{"formula": "MoP2", "sg": "Cmc21", "case": "(010) surface, 5.6 Å film", "xc": "PET-OMAD-S (machine-learned potential)", "E_surf [J m-2]": 1.39}
{"formula": "CSi7 (11-20) surface", "sg": "P3m1", "case": "3.6 Å film", "xc": "WC", "E_surf [J m-2]": 0.86}
{"formula": "ZrNi4As2 (001) surface", "sg": "P4_2/mnm", "case": "3.7 Å film", "xc": "SevenNet-0 (machine-learned potential)", "E_surf [J m-2]": 1.59}
{"formula": "Sc2Ni2In (100) surface", "sg": "P4/mbm", "case": "3.5 Å film", "xc": "PET-OMat-S (machine-learned potential)", "E_surf [J m-2]": 1.37}
{"formula": "Ru2Si", "sg": "Pnma", "case": "(001) surface, 3.7 Å film", "xc": "PBE", "remark": "doubtful: it includes the strain energy of another functional's geometry", "E_surf [J m-2]": 2.46}
{"formula": "ZnAuGe2 (100) surface", "sg": "Pmn2_1", "case": "8.0 Å film", "xc": "PBE", "E_surf [J m-2]": 0.35}
{"formula": "InAl4As4Sb", "sg": "Imm2", "case": "(010) surface, 8.2 Å film", "xc": "PBE", "remark": "doubtful: it includes the strain energy of another functional's geometry", "E_surf [J m-2]": 0.62}
{"formula": "Ga2NAs", "sg": "P3m1", "case": "(11-20) surface, 7.1 Å film", "xc": "PBEsol", "E_surf [J m-2]": 0.13}
{"formula": "ordered ZnS0.75Se0.25 (010) surface", "sg": "Cm", "case": "5.9 Å film", "xc": "r2SCAN+rVV10", "remark": "doubtful: it includes the strain energy of another functional's geometry", "E_surf [J m-2]": 0.66}
{"formula": "rock-salt ScN", "sg": "Fm-3m", "case": "(001) surface, 11.3 Å film", "xc": "PBEsol", "remark": "doubtful: it includes the strain energy of another functional's geometry", "E_surf [J m-2]": 1.38}
{"formula": "ordered In0.5Al0.5P (11-20) surface", "sg": "P3m1", "case": "14.0 Å film", "xc": "PET-OMat-S (machine-learned potential)", "E_surf [J m-2]": 0.59}
{"formula": "Fe2Co (001) surface", "sg": "Fmmm", "case": "18.1 Å film", "xc": "MEAM (force field)", "E_surf [J m-2]": 2.41}